DFT results

hexagonal barium titanium trisulfide (No. 194), n-type conduction; r2SCAN+SOC (remark: The undoped crystal's own electrons and holes change the coefficient by 10 μV/K or more up to 10²⁰ per cm³ at 300 K, up to 10²⁰ at 600 K and up to 10²⁰ at 900 K, and the second set's often at heavier doping and lower temperature too. Those values hang on the overlap, and on giving electrons and holes the same relaxation time. r2SCAN can close a real gap. HSE06 gives these bands a gap of 0.17 eV); highest power factor over relaxation time (with a coefficient of at least 100 microvolt per K, 600 K) 19 ×10¹⁰ W/(m K² s)